Simulation summary

According to r2SCAN+rVV10, orthorhombic Hg2CdTe2S (space group Cmc21) has a volume per atom of 31.2 Å3/atom.

According to r2SCAN+U, orthorhombic barium cuprate (space group Pnma) has a modulus of elasticity in shear of 26 GPa and a Young's modulus (Y) of 71 GPa.